O/TiN(111) (1 ML in bulk-continuation N sites, 1/3 of the O present as OH), N atom (in C8H27HfN4; bonded to 2 C and Hf) of reacted Hf(NMe2)4 (turned into C8H27HfN4 (with H3 from the slab, on O)), coverage 0.62 per nm² by r2SCAN ΔSCF on r2SCAN+rVV10 geometries (remark: its lab check passed, but had no case like this; an idealized termination; other products may be lower) => N 1s initial-state shift vs. the substrate line 0.69 eV